First-principles data

Within r²SCAN, Si replacing As (site 1 of 2) in TiP-type zirconium monoarsenide in P63/mmc (substitution level 1/16) is found to have a density of states within about 0.4 eV of the Fermi energy of 0.342 states/eV per atom.